r²SCAN predicts that a neutral vacancy on the Mo sublattice (V$_{\mathrm{Mo}}$) (next to 2 Mo and 6 W) in cubic ordered W$_{0.375}$Mo$_{0.625}$ [Im$\bar{3}$m] (in the tungsten-rich limit, using a cell of 32 atoms) has a formation enthalpy of 3.5 eV. SevenNet-l3i5 (machine-learned potential) predicts that the monoclinic GdO$_{2}$(010) surface [C2/m] (5.8 Å thick) has a surface energy σ of 1.1 J/m2. r2SCAN+SOC gives the tetragonal BiCu$_{2}$Sc$_{2}$(101) surface [P4/mbm] (5.0 Å thick) a density of states within about 0.2 eV of the Fermi energy of 0.877 states/eV per atom. HSE gives the rhombohedral HgAsP(11$\bar{2}$0) surface [R3m] (5.1 Å thick) an electron affinity of 3.7 eV.